{"formula": "PdAu2Zn6", "sg": "C2/m", "case": "(100) surface, 4.2 Å film", "xc": "r2SCAN", "average nearest-neighbor distance ⟨dNN⟩ [Å]": 2.656, "film thickness (nucleus to nucleus) [Å]": 2.866, "shortest interatomic distance [Å]": 2.598}
{"formula": "silver selenate", "sg": "Fddd, #70", "case": "(001) surface plane, film thickness 6.3 Å", "xc": "HSE06", "average nearest-neighbor distance ⟨dNN⟩ [Å]": 1.855, "film thickness (nucleus to nucleus) [Å]": 5.119, "shortest interatomic distance [Å]": 1.644}
{"formula": "Rh2Ta", "sg": "Cmmm, #65", "case": "(010) surface plane, film thickness 6.0 Å", "xc": "r2SCAN", "average nearest-neighbor distance ⟨dNN⟩ [Å]": 2.676, "film thickness (nucleus to nucleus) [Å]": 3.943, "shortest interatomic distance [Å]": 2.635}
{"formula": "Al2CuSc3", "case": "(101)-oriented slab, slab thickness ca. 12 Å, Miller indices {310} in the underlying cubic lattice, Mg substitution at the outermost Al positions", "xc": "PBEsol", "average nearest-neighbor distance ⟨dNN⟩ [Å]": 2.807, "vertical height h between the lowest and highest atoms [Å]": 12.04, "nearest-neighbour distance from a substitution site to the rest of the slab [Å]": 3.040}
{"formula": "pyrite-type SiN2", "case": "(001) surface plane, film thickness 6.7 Å", "xc": "HSE06", "average nearest-neighbor distance ⟨dNN⟩ [Å]": 1.582, "film thickness (nucleus to nucleus) [Å]": 5.298, "shortest interatomic distance [Å]": 1.442}
{"formula": "PdZr6Te2", "sg": "P-62m, #189", "case": "(10-10) surface plane, film thickness 20.0 Å", "xc": "r2SCAN", "average nearest-neighbor distance ⟨dNN⟩ [Å]": 2.851, "film thickness (nucleus to nucleus) [Å]": 18.30, "shortest interatomic distance [Å]": 2.639}
{"formula": "CaRhSb2", "sg": "P4/nmm", "case": "(100) surface, 8.6 Å film", "xc": "r2SCAN", "average nearest-neighbor distance ⟨dNN⟩ [Å]": 2.770, "film thickness (nucleus to nucleus) [Å]": 7.023, "shortest interatomic distance [Å]": 2.523}
{"formula": "Ag5Pt", "sg": "P-62m, #189", "case": "(10-10) surface plane, film thickness 8.5 Å", "xc": "r2SCAN", "average nearest-neighbor distance ⟨dNN⟩ [Å]": 2.784, "film thickness (nucleus to nucleus) [Å]": 7.022, "shortest interatomic distance [Å]": 2.781}
{"formula": "Nb2Cu3O8", "sg": "P-1, #2", "case": "(010) surface plane, film thickness 9.6 Å", "xc": "r2SCAN", "remark": "not the ground state", "average nearest-neighbor distance ⟨dNN⟩ [Å]": 1.859, "film thickness (nucleus to nucleus) [Å]": 8.619, "shortest interatomic distance [Å]": 1.777}
{"formula": "In4CuPt2", "sg": "R-3m, #166", "case": "(11-20) surface plane, film thickness 4.3 Å", "xc": "r2SCAN", "average nearest-neighbor distance ⟨dNN⟩ [Å]": 2.651, "film thickness (nucleus to nucleus) [Å]": 2.445, "shortest interatomic distance [Å]": 2.610}
{"formula": "Sc6As2S", "sg": "C2/m, #12", "case": "(110) surface plane, film thickness 14.1 Å", "xc": "r2SCAN", "average nearest-neighbor distance ⟨dNN⟩ [Å]": 2.623, "film thickness (nucleus to nucleus) [Å]": 13.05, "shortest interatomic distance [Å]": 2.475}
{"formula": "orthorhombic MnNiGe", "sg": "Pnma", "case": "(010) surface, 7.3 Å film", "xc": "r2SCAN", "average nearest-neighbor distance ⟨dNN⟩ [Å]": 2.392, "film thickness (nucleus to nucleus) [Å]": 6.259, "shortest interatomic distance [Å]": 2.253}
{"formula": "CoCrP", "sg": "Pnma, #62", "case": "(010) surface plane, film thickness 5.2 Å", "xc": "PBEsol", "average nearest-neighbor distance ⟨dNN⟩ [Å]": 2.214, "film thickness (nucleus to nucleus) [Å]": 3.603, "shortest interatomic distance [Å]": 2.117}
{"formula": "InLi2RbCl6", "sg": "R-3, #148", "case": "(11-20) surface plane, film thickness 12.7 Å", "xc": "HSE06", "average nearest-neighbor distance ⟨dNN⟩ [Å]": 2.505, "film thickness (nucleus to nucleus) [Å]": 12.59, "shortest interatomic distance [Å]": 2.272}
{"formula": "Cu3Ag4", "sg": "C2/m, #12", "case": "(110) surface plane, film thickness 10.9 Å", "xc": "r2SCAN", "average nearest-neighbor distance ⟨dNN⟩ [Å]": 2.549, "film thickness (nucleus to nucleus) [Å]": 10.28, "shortest interatomic distance [Å]": 2.378}
{"formula": "AlZn2La3", "sg": "P4/mmm, #123", "case": "(110) surface plane, film thickness 5.2 Å", "xc": "r2SCAN", "average nearest-neighbor distance ⟨dNN⟩ [Å]": 3.047, "film thickness (nucleus to nucleus) [Å]": 3.161, "shortest interatomic distance [Å]": 3.001}
{"formula": "Ga4Al2AsSb5", "sg": "C2", "case": "(100) surface, 12.8 Å film", "xc": "HSE06", "average nearest-neighbor distance ⟨dNN⟩ [Å]": 2.574, "film thickness (nucleus to nucleus) [Å]": 11.26, "shortest interatomic distance [Å]": 2.446}
{"formula": "NbV2Ga2", "case": "(001) film, about 10 Å thick ({110} on the underlying tetragonal axes), with W for the outermost V", "xc": "PBEsol", "average nearest-neighbor distance ⟨dNN⟩ [Å]": 2.584, "vertical height h between the lowest and highest atoms [Å]": 8.866, "nearest-neighbour distance from a substitution site to the rest of the slab [Å]": 2.586}
{"formula": "V2CGe", "sg": "R3m, #160", "case": "(11-20) surface plane, film thickness 5.9 Å", "xc": "r2SCAN", "average nearest-neighbor distance ⟨dNN⟩ [Å]": 2.083, "film thickness (nucleus to nucleus) [Å]": 4.534, "shortest interatomic distance [Å]": 1.899}
{"formula": "LaAu4", "sg": "I4/mmm", "case": "(001) surface, 7.2 Å film", "xc": "r2SCAN", "average nearest-neighbor distance ⟨dNN⟩ [Å]": 2.777, "film thickness (nucleus to nucleus) [Å]": 4.829, "shortest interatomic distance [Å]": 2.692}
{"formula": "ScHfIrCo", "sg": "F-43m", "case": "(110) surface, 6.7 Å film", "xc": "r2SCAN", "average nearest-neighbor distance ⟨dNN⟩ [Å]": 2.691, "film thickness (nucleus to nucleus) [Å]": 4.754, "shortest interatomic distance [Å]": 2.613}
{"formula": "InAuPdY", "sg": "F-43m, #216", "case": "(110) surface plane, film thickness 7.2 Å", "xc": "r2SCAN", "average nearest-neighbor distance ⟨dNN⟩ [Å]": 2.863, "film thickness (nucleus to nucleus) [Å]": 5.052, "shortest interatomic distance [Å]": 2.782}
{"formula": "NiPt2Y3", "sg": "P4/mmm, #123", "case": "(101) surface plane, film thickness 13.0 Å", "xc": "r2SCAN", "average nearest-neighbor distance ⟨dNN⟩ [Å]": 2.770, "film thickness (nucleus to nucleus) [Å]": 12.32, "shortest interatomic distance [Å]": 2.493}
{"formula": "magnesium tungsten oxide", "sg": "C2/c, #15", "case": "2D slab, N = 2 layers", "xc": "HSE06+D3", "average nearest-neighbor distance ⟨dNN⟩ [Å]": 1.846, "vertical height h between the lowest and highest atoms [Å]": 10.69, "avg. interlayer spacing [Å]": 6.306}
{"formula": "CuPt4", "sg": "I4/m, #87", "case": "(101) surface plane, film thickness 9.8 Å", "xc": "r2SCAN", "average nearest-neighbor distance ⟨dNN⟩ [Å]": 2.610, "film thickness (nucleus to nucleus) [Å]": 8.768, "shortest interatomic distance [Å]": 2.546}
{"formula": "InCuPtMg", "sg": "F-43m, #216", "case": "(110) surface plane, film thickness 11.2 Å", "xc": "r2SCAN", "average nearest-neighbor distance ⟨dNN⟩ [Å]": 2.673, "film thickness (nucleus to nucleus) [Å]": 9.650, "shortest interatomic distance [Å]": 2.592}
{"formula": "PtSn3S8", "sg": "R-3m, #166", "case": "2D slab, 1L", "xc": "HSE06+D3", "average nearest-neighbor distance ⟨dNN⟩ [Å]": 2.456, "vertical height h between the lowest and highest atoms [Å]": 2.947, "lattice constant a [Å]": 7.221}
{"formula": "AlGaBAs3", "sg": "Imm2, #44", "case": "(010) surface plane, film thickness 11.3 Å", "xc": "HSE06", "average nearest-neighbor distance ⟨dNN⟩ [Å]": 2.266, "film thickness (nucleus to nucleus) [Å]": 10.15, "shortest interatomic distance [Å]": 2.046}
{"formula": "In3Pt2La3", "sg": "P-62m, #189", "case": "(10-10) surface plane, film thickness 13.5 Å", "xc": "r2SCAN", "average nearest-neighbor distance ⟨dNN⟩ [Å]": 2.983, "film thickness (nucleus to nucleus) [Å]": 12.16, "shortest interatomic distance [Å]": 2.893}
{"formula": "Zn3S2Te", "sg": "P3m1, #156", "case": "(11-20) surface plane, film thickness 4.0 Å", "xc": "HSE06", "average nearest-neighbor distance ⟨dNN⟩ [Å]": 2.316, "film thickness (nucleus to nucleus) [Å]": 2.951, "shortest interatomic distance [Å]": 2.257}
{"formula": "Zn2Hg3Te5", "sg": "C2, #5", "case": "(100) surface plane, film thickness 5.0 Å", "xc": "HSE06", "average nearest-neighbor distance ⟨dNN⟩ [Å]": 2.617, "film thickness (nucleus to nucleus) [Å]": 4.589, "shortest interatomic distance [Å]": 2.513}
{"formula": "CsCl-type CdTm", "sg": "Pm-3m, #221", "case": "(110) surface plane, film thickness 5.2 Å", "xc": "PBEsol", "average nearest-neighbor distance ⟨dNN⟩ [Å]": 3.113, "film thickness (nucleus to nucleus) [Å]": 2.606, "shortest interatomic distance [Å]": 3.113}